## Si-I, N at a substitutional site, defect charge -1, point group C3v
HSE06 at r²SCAN's lattice results
average N–Si bond length (3 bonds of the defect N, 64-site supercell, single k-point): 1.831 Å